First-principles data

Task: estimate the ωB97X-D3(BJ) result for the gas-phase reaction Ru(C2H5)Cp(CO) + SiH3NHSiH3 → RuH(N(SiH3)2)(C2H5)Cp(CO) (second reactant: a molecular model of an imide bridge; surface modeled: silicon nitride).
Answer: Hirshfeld stockholder charge of the first reactant's ruthenium atom 0.29 e, reacting H-N bond distance in reactant 2 1.01 Å and Mayer's bond order for the reacting hydrogen-nitrogen bond in the second-listed reactant 0.91

Task: estimate the ωB97X-V result for the gas-phase oxidative addition Ru(cymene) + SiH2Cl2 → RuH(SiHCl2)(cymene) (cymene: p-cymene).
Answer: Hirshfeld stockholder charge of the first reactant's ruthenium atom 0.19 e

Q: What does ωB97X-V give for the gas-phase oxidative addition Ru(C6H6) + H2 → RuH2(C6H6)?
A: The Hirshfeld stockholder charge of the first reactant's ruthenium atom is 0.20 e.

Task: estimate the ωB97X-D3(BJ) result for the gas-phase oxidative addition Ru(C2H5)Cp(CO) + CH3CH2I → Ru(C2H5)2CpI(CO).
Answer: Hirshfeld stockholder charge of the first reactant's ruthenium atom 0.29 e, reacting C-I bond distance in reactant 2 2.13 Å, Mayer's bond order for the reacting carbon-iodine bond in the second-listed reactant 1.03 and q(C) (Hirshfeld, reacting atom of reactant 2) -0.08 e

Task: estimate the ωB97X-D3(BJ) result for the gas-phase reaction Ru(tmm)(CO)2 + C6H5OH → RuH(OC6H5)(tmm)(CO)2 (second reactant: a molecular model of a phenolic hydroxyl; surface modeled: an oxidised carbon mask, or a resist; tmm: trimethylenemethane).
Answer: Hirshfeld stockholder charge of the first reactant's ruthenium atom 0.34 e, reacting H-O bond distance in reactant 2 0.96 Å and Mayer's bond order for the reacting hydrogen-oxygen bond in the second-listed reactant 0.96

Task: estimate the ωB97X-D3(BJ) result for the gas-phase reaction Ru(C2H5)Cp(CO) + Si(OH)(CH3)(OSiH3)2 → RuH(OSi(CH3)(OSiH3)2)(C2H5)Cp(CO) (second reactant: a molecular model of a silanol beside a methyl; surface modeled: a low-k organosilicate).
Answer: Hirshfeld stockholder charge of the first reactant's ruthenium atom 0.29 e, reacting H-O bond distance in reactant 2 0.96 Å and Mayer's bond order for the reacting hydrogen-oxygen bond in the second-listed reactant 0.93

Task: estimate the ωB97X-D3(BJ) result for the homogeneous gas reaction RuO4 + H2 → RuH(O)3(OH) (addition route).
Answer: Hirshfeld stockholder charge of the first reactant's ruthenium atom 1.07 e, interatomic distance of the second reactant's H–H bond involved in the reaction 0.76 Å and Mayer bond order of the reactive hydrogen–hydrogen bond in reactant 2 1.00

Q: What does ωB97X-D3(BJ) give for the gas-phase reaction RuO4 + Si(NH2)(OSiH3)3 → RuO3(NHSi(OSiH3)3)(OH) (second reactant: a molecular model of an amino group on oxide; surface modeled: silicon oxynitride)?
A: The Hirshfeld stockholder charge of the first reactant's ruthenium atom is 1.07 e, the reacting H-N bond distance in reactant 2 is 1.01 Å and the Mayer's bond order for the reacting hydrogen-nitrogen bond in the second-listed reactant is 0.93.